{"formula": "Ti3GaC", "sg": "R-3m", "case": "Pb-for-Ga substitution (Pb(Ga)), 1 of 7 replaced", "xc": "r2SCAN", "cell parameter a [Å]": 5.884, "c [Å]": 7.207, "average distance from the dopant site to its 12 nearest neighbors [Å]": 3.026, "relative change in volume per atom [%]": 1.079}
{"formula": "K2HgSiTe4", "sg": "I-42m", "case": "Ga substituting for Hg, 1 in 4", "xc": "r2SCAN", "cell parameter a [Å]": 8.618, "c [Å]": 7.170, "average distance from the dopant site to its 4 nearest neighbors [Å]": 2.706, "relative change in volume per atom [%]": -1.377}
{"formula": "V2MoSi", "sg": "P4_2/mmc", "xc": "r2SCAN", "cell parameter a [Å]": 4.709, "c [Å]": 4.840, "D_calc [g/cm3]": 6.990, "mean nearest-neighbour (NN) spacing [Å]": 2.434, "average distance from V to its 14 nearest neighbors [Å]": 2.763}
{"formula": "kawazulite (Bi2Te2Se)", "xc": "r2SCAN+D3(BJ)", "cell parameter a [Å]": 4.302, "c [Å]": 30.86, "experiment": "a = 4.28, c = 29.86 Å"}
{"formula": "Ti2GaN", "sg": "P6_3/mmc", "case": "Ge-for-Ga substitution (Ge(Ga)), 1 of 8 replaced", "xc": "r2SCAN", "cell parameter a [Å]": 2.994, "c [Å]": 13.25, "average distance from the dopant site to its 12 nearest neighbors [Å]": 2.872, "relative change in volume per atom [%]": -0.268}
{"formula": "CuAl3As2Se2", "sg": "P-4m2", "xc": "r2SCAN", "cell parameter a [Å]": 3.973, "c [Å]": 11.27}
{"formula": "ordered MnAs0.5Sb0.5", "sg": "P-6m2", "xc": "PBEsol", "cell parameter a [Å]": 3.732, "c [Å]": 5.577}
{"formula": "Cs2SeF2Cl4", "sg": "I4/mmm", "xc": "HSE06", "cell parameter a [Å]": 7.288, "c [Å]": 10.35}
{"formula": "Cd7S6Se", "sg": "R3m", "case": "Zn-for-Cd substitution (Zn(Cd)) (site 1 of 7), 1 of 21 replaced", "xc": "r2SCAN", "cell parameter a [Å]": 4.163, "c [Å]": 71.48, "average distance from the dopant site to its 4 nearest neighbors [Å]": 2.375, "relative change in volume per atom [%]": -1.202}
{"formula": "Sr2AlNbO6", "sg": "Fm-3m", "case": "Y substituting for Sr, 1 in 8", "xc": "PBEsol", "cell parameter a [Å]": 7.745, "average distance from the dopant site to its 12 nearest neighbors [Å]": 2.674, "relative change in volume per atom [%]": -0.777}
{"formula": "TiPd2", "sg": "I4/mmm", "case": "Ta-for-Pd substitution (Ta(Pd)), 1 of 18 replaced", "xc": "r2SCAN", "cell parameter a [Å]": 3.226, "c [Å]": 8.876, "average distance from the dopant site to its 14 nearest neighbors [Å]": 2.900, "relative change in volume per atom [%]": 1.136}
{"formula": "SrPtGa3", "sg": "C2/c", "case": "Li substituting for Ga (5-fold site), 1 in 18", "xc": "r2SCAN", "cell parameter a [Å]": 6.300, "cell parameter along the b axis [Å]": 10.48, "c [Å]": 6.096, "average distance from the dopant site to its 5 nearest neighbors [Å]": 2.666, "relative change in volume per atom [%]": 0.050}
{"formula": "LaScNi4", "sg": "F-43m", "case": "Hf-for-Sc substitution (Hf(Sc)), 1 of 4 replaced", "xc": "r2SCAN", "cell parameter a [Å]": 7.091, "average distance from the dopant site to its 16 nearest neighbors [Å]": 2.958, "relative change in volume per atom [%]": 0.040}
{"formula": "zeta-Ti4N3", "xc": "r2SCAN", "cell parameter a [Å]": 2.992, "c [Å]": 28.91, "D_calc [g/cm3]": 5.189, "mean nearest-neighbour (NN) spacing [Å]": 2.096, "shortest interatomic contact [Å]": 2.081}
{"formula": "VSnSe4", "sg": "P-1", "xc": "r2SCAN+rVV10", "cell parameter a [Å]": 3.616, "cell parameter along the b axis [Å]": 6.600, "c [Å]": 7.018, "D_calc [g/cm3]": 5.749, "mean nearest-neighbour (NN) spacing [Å]": 2.568, "average distance from V to its 6 nearest neighbors [Å]": 2.547}
{"formula": "LiBiSe", "sg": "P2_1/m", "xc": "r2SCAN", "cell parameter a [Å]": 4.719, "cell parameter along the b axis [Å]": 4.592, "c [Å]": 7.595, "D_calc [g/cm3]": 5.950, "mean nearest-neighbour (NN) spacing [Å]": 2.612, "average distance from Se to its 5 nearest neighbors [Å]": 2.611}
{"formula": "TaPt4Se7Te3", "sg": "P3m1", "case": "P-for-Se substitution (P(Se)) (site 5 of 7), 1 of 21 replaced", "xc": "r2SCAN+D3(BJ)", "cell parameter a [Å]": 3.768, "c [Å]": 27.62, "average distance from the dopant site to its 3 nearest neighbors [Å]": 2.385, "relative change in volume per atom [%]": -0.961}
{"formula": "Sb6SeTe8", "sg": "C2/m", "xc": "HSE06+D3", "cell parameter a [Å]": 21.99, "cell parameter along the b axis [Å]": 4.225, "c [Å]": 10.50, "D_calc [g/cm3]": 6.408, "mean nearest-neighbour (NN) spacing [Å]": 2.988, "conventional unit-cell parameter β [deg]": 103.5}
{"formula": "K4BaU3O12", "sg": "Im-3m", "case": "F-for-O substitution (F(O)) (next to 2 U), 1 of 24 replaced", "xc": "PBEsol", "cell parameter a [Å]": 8.824, "average distance from the dopant site to its 2 nearest neighbors [Å]": 2.317, "relative change in volume per atom [%]": 1.347}
{"formula": "CdSn4Te5", "sg": "I4", "xc": "r2SCAN", "cell parameter a [Å]": 9.966, "c [Å]": 6.326, "D_calc [g/cm3]": 6.477, "mean nearest-neighbour (NN) spacing [Å]": 3.106, "shortest interatomic contact [Å]": 3.076}
{"formula": "In7P2As2Sb3", "sg": "Cm", "case": "Bi-for-As substitution (Bi(As)) (site 2 of 2), 1 of 6 replaced", "xc": "r2SCAN", "cell parameter a [Å]": 7.683, "cell parameter along the b axis [Å]": 4.432, "c [Å]": 25.56, "average distance from the dopant site to its 4 nearest neighbors [Å]": 2.867, "relative change in volume per atom [%]": 1.369}
{"formula": "Mg2YIn3", "sg": "Cmmm", "xc": "r2SCAN", "cell parameter a [Å]": 4.557, "cell parameter along the b axis [Å]": 13.88, "c [Å]": 4.470, "D_calc [g/cm3]": 5.661, "mean nearest-neighbour (NN) spacing [Å]": 3.140, "shortest interatomic contact [Å]": 3.111}
{"formula": "zirconium trisulfide", "sg": "P2_1/m", "case": "Mg-for-Zr substitution (Mg(Zr)), 1 of 8 replaced", "xc": "r2SCAN+D3(BJ)", "cell parameter a [Å]": 5.141, "cell parameter along the b axis [Å]": 3.650, "c [Å]": 9.030, "average distance from the dopant site to its 8 nearest neighbors [Å]": 2.760, "relative change in volume per atom [%]": 0.780}
{"formula": "InSbCl6", "sg": "P312", "xc": "r2SCAN+D3(BJ)", "cell parameter a [Å]": 6.597, "c [Å]": 6.029}
{"formula": "Ca4IrO6", "sg": "R-3c", "case": "Ag-for-Ca substitution (Ag(Ca)) (8-fold site), 1 of 16 replaced", "xc": "r2SCAN", "cell parameter a [Å]": 9.353, "c [Å]": 11.14, "average distance from the dopant site to its 8 nearest neighbors [Å]": 2.632, "relative change in volume per atom [%]": 0.844}
{"formula": "LaRhP", "sg": "I41md", "case": "Ba substituting for La, 1 in 10", "xc": "r2SCAN", "cell parameter a [Å]": 4.174, "c [Å]": 14.30, "average distance from the dopant site to its 12 nearest neighbors [Å]": 3.248, "relative change in volume per atom [%]": 1.051}
{"formula": "manganese diantimonide", "sg": "Pa-3", "xc": "PBEsol", "cell parameter a [Å]": 6.469, "D_calc [g/cm3]": 7.323, "mean nearest-neighbour (NN) spacing [Å]": 2.676, "shortest interatomic contact [Å]": 2.676}
{"formula": "TiTa2Nb5", "sg": "I4/mmm", "case": "Zr-for-Ti substitution (Zr(Ti)), 1 of 4 replaced", "xc": "r2SCAN", "cell parameter a [Å]": 4.678, "c [Å]": 13.21, "average distance from the dopant site to its 8 nearest neighbors [Å]": 2.911, "relative change in volume per atom [%]": 0.904}
{"formula": "γ-GaSe", "sg": "R3m", "case": "Pt substituting for Ga (site 1 of 2), 1 in 14", "xc": "r2SCAN+D3(BJ)", "cell parameter a [Å]": 3.782, "c [Å]": 23.64, "average distance from the dopant site to its 4 nearest neighbors [Å]": 2.432, "relative change in volume per atom [%]": -0.505}
{"formula": "Sc2Pd3Al", "sg": "P-3m1", "xc": "r2SCAN", "cell parameter a [Å]": 4.546, "c [Å]": 11.13}
{"formula": "RbAlPH", "sg": "P6_3mc", "xc": "HSE06", "cell parameter a [Å]": 3.970, "c [Å]": 12.77}
{"formula": "CdGa2Se2Te2", "sg": "P1", "case": "Zn-for-Ga substitution (Zn(Ga)) (site 1 of 2), 1 of 10 replaced", "xc": "r2SCAN", "cell parameter a [Å]": 5.994, "cell parameter along the b axis [Å]": 5.998, "c [Å]": 6.983, "average distance from the dopant site to its 4 nearest neighbors [Å]": 2.561, "relative change in volume per atom [%]": -0.528}